Calculated properties

Within harmonic transition-state theory on optB88-vdW//rev-vdW-DF2, the reaction Ru(CH3)Cp(CO)2* → Ru(CH2)Cp(CO)2* + H* on Ru(0001) precovered with 1.9 (Cp) per nm² (1.59 nm² cell) (remark: the same calculation in rev-vdW-DF2 missed its lab check on clean surfaces' barriers; may be too fast, as any rise to the separated fragments isn't counted) is found to have a log10 of the forward rate coefficient in s⁻¹ at 200 °C of 7.0, a log10 of the forward rate coefficient in s⁻¹ at 300 °C of 8.0, a log10 of the forward rate coefficient in s⁻¹ at 400 °C of 8.7 and a log10 of the reactive sticking probability at 300 °C, assuming no blocking by the layer of 0.0.
Zr(NMe2)4 adsorbed on Si(111), with one CH3 on each top Si atom (coverage 0.87 per nm², intact) was studied in r²SCAN+rVV10, where its Bader net charge on the adsorbed molecule or its fragments equals 0.01 e and its change in vacuum level on adsorption equals 0.01 eV.
A Ga atom (bonded to 5 O; 2.41 Å from the defect) at an O vacancy (charge +2; the missing O was bonded to 2 In and 2 Ga; nearest metals In at 2.0 Å, Ga at 2.3 Å, Ga at 2.4 Å, In at 2.5 Å and In at 3.5 Å) in In-Ga-O in the amorphous phase (In:Ga at. ratio 1:2) was studied in DFT-r2SCAN (remark: such values missed their lab check; a learned potential made the glass), where its ⁷¹Ga QCC (C_Q) equals 17.5 MHz and its quadrupolar asymmetry equals 0.59.
Cr in an interstitial position in ordered Mg0.5Zn0.5Se [P-4m2, No. 115] (an ordered alloy) was studied in r²SCAN+rVV10 with HSE06 band edges (remark: a lower state may be missing), where its zero-phonon transition energy for electron capture by the q = +2 defect equals 2.14 eV, its reorganisation energy λ for electron capture by a centre of charge +2 equals 0.67 eV and its PL FWHM (300 K, electron capture, initial charge +2) equals 0.45 eV.
Within r²SCAN+rVV10, beryllium- and titanium-codoped wurtzite AlN, with 16.7% and 16.7% of cation sites occupied, respectively (stress-free, one quasi-random Al32Be8Ti8N48 cell, lowest unconstrained path found for polarization reversal in 48 formula units) is found to have a transition-state cell volume normalized per cation site of 20.80 Å³, a c/a ratio at the transition state of 1.589 and a theoretical Eg (at the transition state) of 1.83 eV.
A gain peak (mostly the O-H stretch of hydrogen-bonded OH bonded to Ga) in the infrared difference spectrum (after less before, reacting groups only, field normal to the surface, 20 cm-1 line width) of the step O-H* + Si(OEt)4 → O-Si(OEt)3* + EtOH on amorphous InGaZnO4 with 6.9 OH per nm² (1.2 nm² cell) was studied in r²SCAN+rVV10 (remark: not checked against measurements; one small patch, and a learned potential made the glass; the product may have lower forms), where its ΔIIR gained per cell (equal-height single line) equals 42 km/mol.
Within r²SCAN+rVV10 on rescaled r²SCAN geometries, He_i migration in WC (tungsten carbide) [P-6m2, No. 187] (remark: not checked against measurements) is found to have a migration barrier for 3D diffusion without ZPE correction of 2.08 eV and a migration energy Em for three-dimensional diffusion including r2SCAN ZPE of 2.06 eV.
Co substituting for one Cu atom in the first layer of the Cu(100) surface was studied in BEEF-vdW on rescaled rev-vdW-DF2 geometries (remark: the same calculation in rev-vdW-DF2 missed its lab check on pure metals), where its E_sub (Co replacing Cu, vs. solid Cu and FM solid Co) equals 0.97 eV.
Within DFT-HSE06, Re on Al's site in Al8SbAs7 [F-43m] (an ordered alloy, on the 16e site with 3 As + 1 Sb neighbours at a mean 2.49 Å) is found to have a zero-phonon transition energy for electron capture by the q = +1 defect of 1.01 eV, a reorganisation energy λ for electron capture by a centre of charge +1 of 0.09 eV, a PL band maximum ħω_max for radiative capture of a CBM electron in charge state +1 of 0.92 eV and a PL FWHM (300 K, electron capture, initial charge +1) of 0.16 eV.
Within PBE0-D3(BJ)/SMD//B3LYP-D4, the aqueous oxidation of the Si-Si bond of SiH(OH)-SiH2 in the ring SiH(OH)(SiH2)5 (a cluster model of amorphous silicon) by H2O2 (3 further explicit waters, etchant at 1 mol/L, multistep oxidation) (remark: this method missed its lab check) is found to have a Gibbs energy of activation at 25 °C taken as the largest increase from the reactants or any preceding minimum of 85.0 kJ mol⁻¹ and a common logarithm of the transition-state theory (TST) rate per bond per second in 1 molar etchant at 25 °C of -2.1.
A N-on-B antisite defect next to substitutional O on the N site in hexagonal BN (at the measured lattice, charge +1, Cs symmetry) was studied in RPBE, where its mean separation of the defect's nitrogen atom from 2 neighbouring nitrogen atoms equals 1.332 angstrom and its average O–B bond length over 2 bonds to the defect O equals 1.392 angstrom.
Within RPBE ΔSCF on r²SCAN+rVV10 geometries, a surface Pt atom (bonded to 9 Pt, and to O of the adsorbate; level with the adsorbate-free surface's top heavy atom; one of 2 alike) beside the adsorbed product of the step OMe* → H2C=O* + H* (earlier: OMe is adsorbed alone) on clean Pt(111) surface (coverage 0.94 per nm²) (remark: the program warned about the relaxation's electronic state; the product may have lower forms) is found to have an EB(Pt 4f7/2) (EF = 0, calibrated to one experimental line) of 71.04 eV and a ΔEB(Pt 4f7/2) relative to the substrate line of -0.02 eV.